Computed values

crystal; system; functional; remark; result
Ru(0001) surface with a monolayer of hydrogen adsorbed at fcc hollow sites; C atom (bonded to H and C, and to 2 Ru of the surface) of intact adsorbed C2H2, 0.99 nm⁻² coverage; RPBE ΔSCF on r2SCAN+rVV10 geometries; "not checked against measurements; at best metastable, as a reacted form is lower; a bond of the surface opens"; C 1s CLS (ref. C bonded to H and C in gaseous C2H2, work function of the adsorbate-free surface added) -2.81 eV
hydroxylated monoclinic HfO2(-111), with 2.3 terminal OH and 2.3 bridging OH per nm²; "C atom (in C16H41HfN4; bonded to 2 H, N and C; C-N 1.48 Å, C-C 1.52 Å; one of 3 alike) of reacted Hf(NEt2)4 (turned into C16H41HfN4 (with H from the slab, on O)), coverage 0.57 per nm²"; PBEsol ΔSCF on r2SCAN+rVV10 geometries; "not checked against measurements; other products may be lower"; core-level C 1s binding-energy shift (relative to C bonded to 2 H, N and C in gaseous Hf(NEt2)4, a mean over 8 such atoms) -0.15 eV
bare Cu(111) surface; "C atom (bonded to 3 H and C; one of 2 alike) of intact adsorbed AlMe2(OiPr), 0.67 nm⁻² coverage"; RPBE ΔSCF on r2SCAN+rVV10 geometries; not checked against measurements; core-level C 1s binding-energy shift (relative to C bonded to 3 H and C in gaseous AlMe2(OiPr), after adding the adsorbate-free surface's work function) -1.27 eV
OH-terminated β-Ga2O3(010) with 5.8 terminal and 5.8 bridging hydroxyls per nm²; "C atom (in C9H21O3Ti; bonded to H, O and 2 C; C-O 1.44 Å, C-C 1.51 to 1.52 Å; one of 2 alike) of the adsorbed product of the step O-H* + Ti(OiPr)4 → O-Ti(OiPr)3* + iPrOH, 0.73 nm⁻² coverage"; r2SCAN ΔSCF on r2SCAN+rVV10 geometries; "not checked against measurements; the product may have lower forms"; "core-level C 1s binding-energy shift (relative to C bonded to H, O and 2 C in gaseous Ti(OiPr)4) -0.55 eV; initial-state part of the C 1s shift (relative to C bonded to H, O and 2 C in gaseous Ti(OiPr)4) 0.43 eV; final-state (screening) part of the C 1s shift (relative to C bonded to H, O and 2 C in gaseous Ti(OiPr)4) -0.98 eV"
amorphous SiO2 surface with OSiMe3 and OH densities of 2.1 and 2.1 nm⁻², respectively; "C atom (in C2H4O; bonded to 3 H and C) of reacted MeCHO (turned into C3H7O (with CH3 from the slab, on Si)), 0.69 nm⁻² coverage"; r2SCAN ΔSCF on r2SCAN+rVV10 geometries; "not checked against measurements; one small patch, and a learned potential made the glass; the surface is metastable, as it has a lower form; other products may be lower"; "core-level C 1s binding-energy shift (relative to C bonded to 3 H and C in gaseous MeCHO) -1.71 eV; initial-state part of the C 1s shift (relative to C bonded to 3 H and C in gaseous MeCHO) -0.86 eV; final-state (screening) part of the C 1s shift (relative to C bonded to 3 H and C in gaseous MeCHO) -0.85 eV"
(-111) face of monoclinic-phase ZrO2 hydroxylated to 2.3 terminal and 2.3 bridging OH nm⁻² with 2.3 coadsorbed H2O nm⁻²; "C atom (in C9H24HfN3; bonded to 2 H, N and C; one of 3 alike) of the adsorbed product of the step O-H* + Hf(NEtMe)4 → O-Hf(NEtMe)3* + HNEtMe, 0.75 nm⁻² coverage"; r2SCAN ΔSCF on r2SCAN+rVV10 geometries; "not checked against measurements; the product may have lower forms"; "C 1s CLS relative to C bonded to 2 H, one N and one C in an isolated Hf(NEtMe)4 molecule -0.82 eV; initial-state C 1s CLS referenced to C bonded to 2 H, N and C in Hf(NEtMe)4 vapor 0.15 eV; final-state part of the C 1s CLS vs. C bonded to 2 H, N and C in gas-phase TEMAH -0.97 eV"
bare Ir(111) surface; "C atom (bonded to 3 H and N; one of 8 alike) of intact adsorbed Zr(NMe2)4, 0.98 nm⁻² coverage"; r2SCAN ΔSCF on r2SCAN+rVV10 geometries; not checked against measurements; "core-level C 1s binding-energy shift (relative to C bonded to 3 H and N in gaseous Zr(NMe2)4, a mean over 8 such atoms, after adding the adsorbate-free surface's work function) -0.69 eV; initial-state part of the C 1s shift (relative to C bonded to 3 H and N in gaseous Zr(NMe2)4, a mean over 8 such atoms, after adding the adsorbate-free surface's work function) 1.59 eV; final-state (screening) part of the C 1s shift (relative to C bonded to 3 H and N in gaseous Zr(NMe2)4, a mean over 8 such atoms, after adding the adsorbate-free surface's work function) -2.28 eV"
clean diamond(100)-(2×1) surface with symmetric dimers; "C atom (in C8H23HfN4; bonded to 3 H and N; one of 7 alike) of reacted Hf(NMe2)4 (split into C8H23HfN4 (on C) and H (on C)), 0.99 nm⁻² coverage"; PBEsol ΔSCF on r2SCAN+rVV10 geometries; "not checked against measurements; other products may be lower"; C 1s CLS referenced to C bonded to 3 H and N in free Hf(NMe2)4, average of 8 like atoms 0.15 eV
hydroxylated α-Al2O3(0001), with 15.3 bridging OH per nm²; "C atom (in C4H10AlO; bonded to H, O and 2 C) of the adsorbed product of the step O-H* + AlMe2(OiPr) → O-AlMe(OiPr)* + CH4, coverage 0.73 per nm²"; HSE06 ΔSCF on r2SCAN+rVV10 geometries; "not checked against measurements; the product may have lower forms"; C 1s binding energy shift relative to C bonded to H, O and 2 C in gas-phase AlMe2(OiPr) -1.73 eV
H-capped Si(111) with H bonded 1:1 to the top-layer Si atoms; "C atom (in C9H24HfN3; bonded to 3 H and N; one of 3 alike) of the adsorbed product of the step Si-H* + Hf(NEtMe)4 → Si-Hf(NEtMe)3* + HNEtMe, 0.87 nm⁻² coverage"; r2SCAN ΔSCF on r2SCAN+rVV10 geometries; "not checked against measurements; the product may have lower forms"; "carbon 1s core-electron binding-energy shift relative to C bonded to 3 H and N in gaseous Hf(NEtMe)4, averaged over 4 such atoms -0.14 eV; initial-state contribution to the C 1s core-level binding-energy shift relative to C bonded to 3 H and N in gaseous Hf(NEtMe)4, averaged over 4 such atoms 1.10 eV; final-state relaxation contribution to the C 1s BE shift with respect to C bonded to 3 H and N in the gas-phase tetrakis(ethylmethylamido)hafnium molecule, averaged over 4 such atoms -1.24 eV"
bare Ti(0001) surface; "C atom (in C6H5CoO; bonded to O and Co, and to 3 Ti of the surface) of the adsorbed product of the step CoCp(CO)2 → Co(C5H5)(CO)* + CO*, 0.84 nm⁻² coverage"; RPBE ΔSCF on r2SCAN+rVV10 geometries; "not checked against measurements; the product may have lower forms"; C 1s binding energy plus the adsorbate-free surface's work function, minus the 1s binding energy of C bonded to O and Co in gas-phase CoCp(CO)2 -4.20 eV
hydroxylated anatase TiO2(001), with 4.7 terminal OH per nm²; "C atom (in C6H15O3Ti; bonded to 3 H and C; one of 3 alike) of the adsorbed product of the step O-H* + Ti(OEt)4 → O-Ti(OEt)3* + EtOH, coverage 0.78 per nm²"; HSE06 ΔSCF on r2SCAN+rVV10 geometries; "not checked against measurements; the real surface's full reconstruction is left out; the product may have lower forms"; core-level C 1s binding-energy shift (relative to C bonded to 3 H and C in gaseous Ti(OEt)4) -0.13 eV